First-principles data

When Sr3Zn2Sn2 [#71] (-1.5% isotropic strain within the (001) plane) is calculated with SevenNet-0 (machine-learned potential), the atomic volume is 31 Å^3/atom.